HSE06 on r²SCAN geometries gives an O atom (bonded to 1 In and 3 Zn; 2.97 Å from the defect) at an O vacancy with one H 2.6 Å away (charge -1; as H on metal; the missing O was bonded to 2 In and 2 Zn; the metals nearest to the vacant site are In at 1.6 Å, In at 1.9 Å, Zn at 2.6 Å, Zn at 2.7 Å and Zn at 2.9 Å) in In-Ga-Zn oxide (amorphous, 5:1:6 metal atomic ratio) (remark: such values missed their lab check; a learned potential made the glass; it may ionize in a larger cell; metals trap two of the electrons, and in HSE06 such forms are almost never as stable as charge +1) a ¹⁷O quadrupolar coupling constant C_Q of -1.65 MHz. r²SCAN with semicore states gives an O atom (bonded to 2 In and 1 Zn at 1.88 to 2.10 Å) in In-Ga-Zn oxide (amorphous, 2:1:2 metal atomic ratio) (quenched sample no. 7, free of defects) (remark: such values missed their lab check; a learned potential made the glass) a ¹⁷O quadrupolar coupling constant C_Q of -4.00 MHz. LAK on r²SCAN geometries gives an O atom (bonded to 1 In and 2 Ga; 3.32 Å from the defect) at interstitial H (charge -1; as a hydroxyl; nearest metals In at 2.4 Å, In at 2.5 Å, In at 2.5 Å, In at 2.9 Å and Ga at 3.2 Å) in In-Ga-O in the amorphous phase (In:Ga at. ratio 2:1) (remark: such values missed their lab check; a learned potential made the glass; it may ionize in a larger cell; metals trap two of the electrons, and in HSE06 such forms are almost never as stable as charge +1; includes a lasting rearrangement of the glass) a ¹⁷O quadrupolar coupling constant C_Q of 5.18 MHz. HSE06 on r²SCAN geometries predicts that an O atom (bonded to 1 In and 3 Zn; 2.57 Å from the defect) at interstitial H (charge -1; as H on metal; nearest metals In at 1.8 Å, In at 1.9 Å, Zn at 2.9 Å, Zn at 3.0 Å and Zn at 3.2 Å) in In-Zn-O in the amorphous phase (In:Zn at. ratio 1:1) (remark: such values missed their lab check; a learned potential made the glass; usually not the lowest form at this charge) has a ¹⁷O quadrupolar coupling constant C_Q of 2.97 MHz.